Computed values

* columbite cobalt niobate, at T = 600 K: r2SCAN+U frequency below which heat is carried (50%) 70 cm-1, frequency below which heat is carried (90%) 226 cm-1
* NaBr·2H2O in P21/c, electrons: HSE06+SOC highest power factor over relaxation time (300 K) 2.7 ×10¹⁰ W/(m K² s), highest power factor over relaxation time (600 K) 7.5 ×10¹⁰ W/(m K² s), highest power factor over relaxation time (900 K) 14 ×10¹⁰ W/(m K² s)
* AgInTeS in I2_12_12_1, orthorhombic: r2SCAN+rVV10 formation energy -0.41 eV/atom
* tetragonal potassium hexachlorostannate, positive charge carriers (holes): r2SCAN+SOC highest power factor over relaxation time (300 K) 15 ×10¹⁰ W/(m K² s), highest power factor over relaxation time (600 K) 24 ×10¹⁰ W/(m K² s), highest power factor over relaxation time (900 K) 26 ×10¹⁰ W/(m K² s)
* EuIBr in Pnma, orthorhombic: r2SCAN+rVV10 vibrational free energy (50 K) 14 meV/atom, vibrational free energy (100 K) 5 meV/atom, vibrational free energy (200 K) -28 meV/atom, vibrational free energy (298 K) -73 meV/atom, vibrational free energy (600 K) -257 meV/atom, vibrational free energy (1000 K) -561 meV/atom
* zirconium nitride Zr8N5 in P-4m2, tetragonal: DFT (r2SCAN) plasma energy (a) 2.8 eV, plasma energy (c) 3.8 eV
* Zr2FePtBi2 in I-42d, at 300 K: DFT (r2SCAN) lattice thermal conductivity within one 100 nm grain (a) 4.1 W/(m K), lattice thermal conductivity within one 100 nm grain (b) 4.1 W/(m K), lattice thermal conductivity within one 100 nm grain (c) 3.8 W/(m K)
* strontium magnesium antimonide Sr2MgSb2 in Cmc2_1, orthorhombic: r2SCAN+rVV10 and r2SCAN mean longitudinal polar phonon 21 meV
* Sc2Te3 (scandium(III) telluride) in P2_1/m, monoclinic, positive charge carriers (holes): r2SCAN+SOC (remark: The undoped crystal's own electrons and holes change the coefficient by 10 μV/K or more up to 10¹⁸ per cm³ at 300 K, up to 10¹⁹ at 600 K and up to 10²⁰ at 900 K, and the second set's often at heavier doping and lower temperature too. Those values hang on the gap, and on giving electrons and holes the same relaxation time. r2SCAN usually makes a gap too narrow. HSE06 gives these bands a gap of 0.56 eV) Seebeck coefficient at 300 K (doping 1e+18 per cm³) 328 μV/K, Seebeck coefficient at 300 K (doping 1e+19 per cm³) 193 μV/K, Seebeck coefficient at 300 K (doping 1e+20 per cm³) 79 μV/K
* In4Te3 (tetraindium tritelluride) in Pnnm, orthorhombic, at T = 300 K: r2SCAN+rVV10 lattice thermal conductivity 0.67 W/(m K), isotopically pure lattice thermal conductivity 0.67 W/(m K), lattice thermal conductivity in 100 nm grains 0.51 W/(m K), lattice thermal diffusivity 0.52 mm²/s, isochoric heat capacity 1.27 MJ/(m³ K), heat capacity weighted anharmonic linewidth percent of frequency 3.6
* silver chromium oxide AgCr3O8 in C2/m, monoclinic, at T = 300 K: r2SCAN+U median free path (heat carriers) 5.9 nm, median speed (heat carriers) 2.3 km/s, median lifetime (heat carriers) 3.2 ps
* Hf2Ga in I4/mcm: DFT (r2SCAN) superconducting temperature at other mu star (0.10) 2.4 K, superconducting temperature at other mu star (0.16) 0.87 K